First-principles data

Compound; Space group; Case; Method; Remark; Result
HfPt2NiSi4; Pm; Au substituting for Pt (9-fold site), 1 in 8; TM; doubtful: it includes the strain energy of another functional's geometry; substitution energy 1.51 eV
AsNbO4; P-1; sheet, 1 layer; SevenNet-0+D3(BJ) (machine-learned potential); -; formation energy -1.89 eV/atom
AuZnGe; F-43m; (110) surface, 4.3 Å film; r2SCAN+SOC; -; work function 4.66 eV
BiAlO3; P4mm; Ge substituting for Bi, 1 in 8; RS-DDH; -; "calculated widest gap near the Fermi level 1.737 eV; calculated gap between filled and empty levels 1.737 eV; net spin moment of the cell 1 μB; largest spin moment on one atom 0.220 μB"